Calculated properties

| crystal | symmetry | case | theory | remark | result |
|---|---|---|---|---|---|
| gaseous SbOCl | - | name: chlorooxoantimony | r²SCAN-D4//ωB97X-D3(BJ) | not checked against measurements | vertical ionization energy 10.20 eV; adiabatic ionization energy 9.88 eV; vertical electron affinity 1.72 eV; adiabatic electron affinity 1.98 eV; anion vertical detachment energy 2.06 eV |
| gaseous LuI | - | name: lutetium monoiodide | r²SCAN-D4//ωB97X-D3(BJ) | not checked against measurements | vertical ionization energy 6.67 eV; adiabatic ionization energy 6.68 eV |
| SrTiO₃ (perovskite, 4 f.u.) with 1 Zn-for-Ti and 2 Ta-for-Ti substitutions | - | most stable of the configurations tested, unstressed, P1 space group | DD-PBE0 on r²SCAN+rVV10 geometries | not checked against measurements | calculated band gap 3.12 eV |
| neutral N atom interacting with a neutral Br atom in vacuum | - | lowest state identified, atoms colliding head-on, vs. initial relative kinetic energy | scalar-relativistic Hartree-Fock | not checked against measurements | distance of closest approach (at 1000 eV) 0.3992 Å; distance of closest approach (at 3000 eV) 0.2521 Å |
| neutral Sn atom interacting with a neutral Te atom in vacuum | - | lowest-energy electronic state found | scalar-relativistic r²SCAN | - | highest occupied orbital energy (0.35 Å apart) -6.44 eV; highest occupied orbital energy (0.4 Å apart) -6.44 eV; highest occupied orbital energy (0.45 Å apart) -5.70 eV; highest occupied orbital energy (0.5 Å apart) -5.59 eV; highest occupied orbital energy (0.6 Å apart) -4.80 eV; highest occupied orbital energy (0.7 Å apart) -3.46 eV |
| the gas-phase dissociative ionization e⁻ + AsS → As⁺ + S + 2 e⁻ | - | - | r²SCAN-D4//ωB97X-D3(BJ) | not checked against measurements; an atom's spin-orbit lowering may be too small | thermochemical threshold energy at 0 K 14.08 eV |
| a-In–Ga–Zn–O with cation ratio In:Ga:Zn = 5:1:3 | - | In atom (bonded to 5 O; to 6 O without the defect; 2.99 Å from the defect) at interstitial H (charge -1; as H on metal; nearest metals Zn at 1.6 Å, Zn at 1.7 Å, Zn at 2.9 Å, In at 2.9 Å and Ga at 3.0 Å) | HSE06 on r²SCAN geometries | such values missed their lab check, which had only other elements; a learned potential made the glass; usually not the lowest form at this charge | quadrupole coupling C_Q of ¹¹⁵In 258 MHz |
| α-quartz silicon(IV) oxide | P3₂21 | zirconium replacing silicon adjacent to a native oxygen interstitial, charge -2, atom: O with 1 Si at 1.71 Å and 1 Zr at 1.96 Å, part of the defect | PBEsol ΔSCF on r²SCAN geometries | such values missed their lab check | core-level O 1s binding-energy shift (relative to the perfect crystal) -4.57 eV |
| gas-phase reaction Rh(MeCp)(chd) → Rh(chd) + MeCp | - | chd: 1,3-cyclohexadiene | r²SCAN+rVV10//PBE0-D3(BJ) | not checked against measurements; a structure keeps a stray imaginary mode | reaction enthalpy at 298 K 444.0 kJ/mol |
| Hf(HN(CH₃)₂)(NH₂)* → Hf(NH₂)* + HN(CH₃)₂* over the Hf/N-terminated HfN (100) surface | - | - | harmonic transition-state theory on rev-vdW-DF2 | this method missed its lab check on barriers; the program warned about an electronic state; no saddle, as the path falls straight to the products | log10 of the forward rate constant in s⁻¹ (200 °C) 3.8; log10 of the forward rate constant in s⁻¹ (300 °C) 5.1; log10 of the forward rate constant in s⁻¹ (400 °C) 6.1; log10 of the backward rate constant in s⁻¹ (300 °C, per site at unit coverages) 6.9 |
| Ge(001)–GeO₂ interface | - | O atom (bonded to 1 H at 0.96 Å and 1 Ge at 1.74 Å with an angle of 116°; 4.9 Å into the amorphous GeO2 from the interface) in a stack | PBEsol ΔSCF on HSE06 geometries | atoms' shifts narrowly missed their lab check; one small model of the interface | core-level O 1s binding-energy shift (relative to the mean line inside the amorphous GeO2) 0.47 eV; initial-state part of the O 1s shift (relative to the mean line inside the amorphous GeO2) -0.28 eV; final-state (screening) part of the O 1s shift (relative to the mean line inside the amorphous GeO2) 0.75 eV |
| α-aluminum(III) oxide | - | indium replacing aluminum, defect charge q = 0, n_def = 1 × 10^20 cm^-3, T = 300 K, RTA solution | r²SCAN + T-matrix and Boltzmann transport | this method missed its lab check | phonon frequency (below which 50% of the heat is carried) 4.9 THz; phonon mean free path (below which 50% of the heat is carried) 38 nm |
| gas-phase reaction Mg(OMe)2 + NH3 → Mg(NH2)(OMe) + MeOH | - | - | PBE0-D3(BJ) | not checked against measurements; the saddle lies below the separated products; the reactants first form a complex; the barrier from the reactants' complex may be much higher | activation enthalpy at 298 K (one step, from separated reactants) -41.4 kJ/mol; activation entropy at 298 K and 1 bar (one step, from separated reactants) -132 J/(mol K) |
| a-In–Ga–Zn–O with cation ratio In:Ga:Zn = 1:1:4 | - | O atom (neighbours Zn at 1.95 Å (which has 4 O), Zn at 1.98 Å (5 O), Zn at 2.03 Å (5 O), Zn at 2.12 Å (4 O); 2.5 Å from the defect) at interstitial H (charge 0; as H on metal; nearest metals Zn at 1.7 Å, Zn at 2.0 Å, Zn at 3.0 Å, Zn at 3.2 Å and In at 3.3 Å) | DFT-r2SCAN | a learned potential made the glass; the structure isn't a minimum in HSE06; this form is never the stable one in HSE06 | isotropic ¹⁷O hyperfine coupling -36.2 MHz; principal ¹⁷O hyperfine value (smallest in size) -8.8 MHz; principal ¹⁷O hyperfine value (middle in size) -8.9 MHz; principal ¹⁷O hyperfine value (largest in size) -90.8 MHz |
| (111) surface of Al₃Lu in the L1_2 structure after adsorption of one C atom per simulation cell | - | surface cell area 120 Å² | PBEsol + Boltzmann transport | the same calculation in r2SCAN missed its lab check on pure metals | diffuseness 1 - p of electron scattering (share of drift momentum lost, 0 if specular) 0.574; added resistivity times thickness per surface of a thick film 12.17 μΩ cm nm; diffuse-scattering cross-section per defect -5.8 Å²; rise in resistivity times thickness over the clean surface's, scaled to one defect per nm² -1.23 μΩ cm nm |
| wurtzite AlN with B on 16.7% of the cation sites and Gd on 16.7% of the cation sites | - | stress-free, one quasi-random Al32B8Gd8N48 cell, single domain | r²SCAN+rVV10 | this method missed its lab check | piezoelectric constant d33 8.9 pm/V; piezoelectric constant d31 -4.0 pm/V; piezoelectric constant d15 -4.3 pm/V; piezoelectric constant d33,f of a clamped film (along c) 5.65 pm/V |
| decomposition of surface-bound Ru(C₂H₅) to surface-bound Ru(CH₃CH) and hydrogen adatom on Ru(101̄5) | - | - | r²SCAN+rVV10//rev-vdW-DF2 | the same calculation in rev-vdW-DF2 missed its lab check | activation barrier from the adsorbed reactant 0.41 eV |
| perovskite SrTiO3 | - | (111) film clamped to the lattice of SrRuO3, space group Cc | DD-PBE0 on r²SCAN+rVV10 geometries | not checked against measurements | calculated band gap 3.45 eV |
| the gas-phase dissociative ionization e⁻ + RuMeF3 → RuMeF2⁺ + F + 2 e⁻ | - | - | B2GP-PLYP-D3(BJ)//ωB97X-D3(BJ) | not checked against measurements; a ground state's spin is unsure | thermochemical threshold energy at 0 K 12.83 eV |
| Sc in place of Al paired with Sc in place of Al at the 180° domain wall on (11-20) in wurtzite AlN | - | the armchair inversion boundary, charge 0, defect at (0.333, 0.667, 0) and (-0.667, -0.333, 0) of the non-polar parent's cell, one defect per 107 Å² of wall, wall moving held flat | HSE06 on r²SCAN+rVV10 geometries | not checked against measurements | highest overall climb for the wall to pass the defect (easier direction) 2.137 eV; highest overall climb for the wall to pass the defect (harder direction) 2.138 eV; barrier for the same area of wall without the defect 2.017 eV |
| V_O + N near the interface of a-SiO₂ on a-InGaZnO₄ (model 2) | - | in the amorphous InGaZnO₄, 2.3 Å away from interface 1 | DFT-HSE06 | one site in one model | net spin moment (charge state 0) 1 μB; length of the N atom's shortest bond, to Ga (charge state 0) 1.903 Å; intrinsic atomic orbital (IAO) charge of the N atom (charge state 0) -0.83 e; largest Hirshfeld spin of one atom, on N (charge state 0) 0.79 μB |
| gaseous MoCpBr2 | - | name: dibromo(cyclopentadienyl)molybdenum | ωB97M-V//ωB97X-D3(BJ) | not checked against measurements | vertical ionization energy 7.60 eV; adiabatic ionization energy 7.34 eV; vertical electron affinity 1.73 eV; adiabatic electron affinity 1.91 eV; anion vertical detachment energy 2.06 eV |
| the aqueous cleavage of the Si-Si bond of Si(SiH3)2(OH)-SiH3 (a cluster model of silicon) by water | - | 1 further explicit water, in pure water, direct path with no adduct | LC-ωPBE-D3(BJ)/SMD//B3LYP-D4 | this method missed its lab check; the change with temperature is unreliable | log10 of the Eyring rate per bond in s⁻¹ (80 °C, in pure water) -9.6; log10 of the Eyring rate per bond in s⁻¹ (160 °C, in pure water) -6.7 |
| neutral Zr atom interacting with a neutral Os atom in vacuum | - | lowest electronic state found, unrestricted calculation | scalar-relativistic r²SCAN | spin-contaminated, so the true ground state's may differ | net number of unpaired spins (0.8 Å apart) 0.00 |
| cubic boron monoarsenide | F4̄3m | phosphorus replacing boron, with 1 × 10²⁰ cm⁻³ of charge-neutral defects | r²SCAN + T-matrix and Boltzmann transport | this method missed its lab check; rough, as its electronic state depends on the k-points | lattice thermal conductivity at 300 K (with only the defect's mass change) 751 W/(m K); lattice thermal conductivity at 300 K (with only the defect's force-constant change) 99.2 W/(m K) |
| neutral C atom interacting with a neutral Ti atom in vacuum | - | lowest electronic state found, unrestricted calculation | scalar-relativistic r²SCAN | - | expectation value of S² (0.1 Å apart) 2.00; expectation value of S² (0.125 Å apart) 1.00; expectation value of S² (0.15 Å apart) 1.00; expectation value of S² (0.2 Å apart) 1.00; expectation value of S² (0.25 Å apart) 1.00; expectation value of S² (0.3 Å apart) 1.00 |
| (benzene)(1,3-cyclohexadiene)ruthenium adsorbed on bare θ-TaN(0001), ending in Ta | - | coverage 1.12 per nm², intact | r²SCAN+rVV10 | this method missed its lab check; the program warned about an electronic state; partly dissociated, with a bond stretched by over 18%; the surface is metastable, as it has a lower form | adsorption energy (negative if bound) -5.63 eV |
| wurtzite GaN with 29.2% Sc on the cation sublattice | - | σ = 0, single SQS configuration, Ga₃₄Sc₁₄N₄₈ | DFT (LDA) | - | lattice constant a 3.253 Å; lattice constant c 5.149 Å |
| a-In–Ga–Zn–O with cation ratio In:Ga:Zn = 2:1:1 | - | Ga atom (with a share of the trapped electrons; neighbours O at 1.83, 1.87 and 1.89 Å; nearest metal In at 2.62 Å; 4.23 Å from the defect) at interstitial H (charge -1; as a hydroxyl; nearest metals In at 2.8 Å, In at 2.8 Å, In at 2.9 Å, In at 3.0 Å and In at 3.1 Å) | HSE06 ΔSCF on r²SCAN geometries | not checked against measurements; a learned potential made the glass; it may ionize in a larger cell; metals trap two of the electrons, and in HSE06 such forms are almost never as stable as charge +1; includes a lasting rearrangement of the glass; without the cell's charged background, about 0.2 eV higher per unit of positive charge | core-level Ga 2p binding-energy shift (relative to its element's mean in the defect-free film) -0.84 eV |
| gaseous Ge(SiH3)3⁻ | - | singlet, anion of: tris(silyl)germanium | ωB97X-D3(BJ) | - | zero-point energy 2.021 eV |
| the reaction CH2CC* → CHCC* + H* on Co/Si-terminated CoSi(100) | - | - | harmonic transition-state theory on optB88-vdW//rev-vdW-DF2 | the same calculation in rev-vdW-DF2 missed its lab check on barriers | log10 of the forward rate constant in s⁻¹ (200 °C) 4.5; log10 of the forward rate constant in s⁻¹ (300 °C) 5.9; log10 of the forward rate constant in s⁻¹ (400 °C) 6.8; log10 of the backward rate constant in s⁻¹ (300 °C, per site at unit coverages) 7.2 |
| Al₇BN₈ | Cm | carbon replacing aluminum, alloy with ordered site occupancy, 4b crystallographic site with 4 adjacent nitrogen atoms, 1.90 Å away on average | r²SCAN with HSE06 band edges | such peaks were too low in GaN; this method missed its lab check on levels | emission peak if radiative (hole capture at charge -1) 1.42 eV |